Calculations on Zr3TiGe4Si4 (#21) with r²SCAN+rVV10+SOC (remark: doubtful: it includes the strain energy of another functional's geometry) yield a mixing energy relative to TiGeSi and ZrGeSi in the F222 structure of 16.00 meV atom⁻¹.